{"compound": "vapor-phase conversion of SnCl4 to Sn(N(CH3)2)Cl3 by ligand exchange with SiH3N(CH3)2 (byproduct SiH3Cl)", "method": "ωB97M-V//ωB97X-D3(BJ)", "Eckart tunneling correction factor for the highest transition state at 100 °C": 1, "Eckart tunneling correction factor for the highest transition state at 200 °C": 1, "Eckart tunneling correction factor for the highest transition state at 300 °C": 1, "Eckart tunneling correction factor for the highest transition state at 400 °C": 1}
{"compound": "gas-phase abstraction Rh(acac)(cod) + H → Rh(cyclo[CH2CH2CHCHCH2CHCHCH])(acac) + H2", "system": "acac: acetylacetonate, cod: 1,5-cyclooctadiene", "method": "ωB97M-V//ωB97X-D3(BJ)", "Eckart tunneling correction factor for the highest transition state at 100 °C": 3.1, "Eckart tunneling correction factor for the highest transition state at 200 °C": 2, "Eckart tunneling correction factor for the highest transition state at 300 °C": 1.6, "Eckart tunneling correction factor for the highest transition state at 400 °C": 1.4}
{"compound": "formation of HfF3 and HF from HfF4 and a free H atom via gas-phase abstraction", "method": "ωB97M-V//ωB97X-D3(BJ)", "Eckart tunneling correction factor for the highest transition state at 100 °C": 1, "Eckart tunneling correction factor for the highest transition state at 200 °C": 1, "Eckart tunneling correction factor for the highest transition state at 300 °C": 0.99, "Eckart tunneling correction factor for the highest transition state at 400 °C": 0.98}
{"compound": "protolytic ligand substitution of TaF5(g) with CH3CH(CH3)OH(g) that produces Ta(CH3CH(CH3)O)F4(g) and releases HF(g)", "method": "ωB97M-V//ωB97X-D3(BJ)", "Eckart tunneling correction factor for the highest transition state at 100 °C": 1, "Eckart tunneling correction factor for the highest transition state at 200 °C": 1, "Eckart tunneling correction factor for the highest transition state at 300 °C": 1, "Eckart tunneling correction factor for the highest transition state at 400 °C": 1}